DFT results

[PBE] rhombohedral cobalt nickel silicide (CoNiSi4) [#166], V_Ni^{×}, 24-site supercell: electronic density of states near the Fermi level (within about 0.4 eV) = 0.260 states/eV per atom
[AM05] tetragonal As4 Ga1 In4 P1 [#119]: lowest zone-centre optic mode frequency (negative when imaginary) = 44.87 cm-1
[LDA] monoclinic molybdenum rhenium sulfide (MoReS4) [#9], atomically thin sheet, 2-layer: electronic density of states near the Fermi level (within about 0.2 eV) = 0.597 states/eV per atom
[PET-OMat-S (machine-learned potential)] B2 ScAl [Pm-3m], Zr substituting for Sc, 1 in 16: ΔE_sub = 0.27 eV
[PBEsol] orthorhombic cesium gold oxide (CsAuO) [#63]: formation energy per atom = -0.84 eV per atom
[MACE-MPA-0 (machine-learned potential)] rhombohedral Cl1 Cs2 I1 [#166], I_Cl^{×}, vs. pure elements, 28 atoms/cell: E_form = 0.81 eV
[LDA] rhombohedral WS2, atomically thin sheet, 2-layer (remark: doubtful): conduction band minimum below the vacuum level = 3.96 eV
[PET-OMat-S (machine-learned potential)] orthorhombic perovskite NaSbO3, (100) surface plane, 8.2-Å-thick slab: E_surf = 1.08 J/m^2
[PBE+D3(BJ)] 1T-TaS2 [#164], atomically thin sheet, 2-layer: electronic density of states near the Fermi level (within about 0.2 eV) = 0.484 states/eV per atom
[r2SCAN] Sc3In2N5 [C2/m], O substituting for N (site 1 of 3), 1 in 15: cell parameter a = 10.69 Å, length of lattice vector b = 3.244 Å, unit-cell edge length c = 7.939 Å, ⟨dNN⟩ (dopant site, 6-fold coordination) = 2.338 Å, relative change in mean atomic volume = 0.004 %
[PBEsol] θ-Al2O3 [C2/m], neutral Al vacancy (6-fold site), 30-atom cell: mean outward relaxation of the nearest neighbours around the defect = 0.203 Å, maximum host-atom displacement Δr_max = 0.359 Å
[PBE] NiGe [Pmmn], (010) surface, 8.4 Å film: mean NN distance = 2.384 Å, distance between the top and bottom atomic planes of the slab = 6.716 Å, smallest interatomic separation = 2.347 Å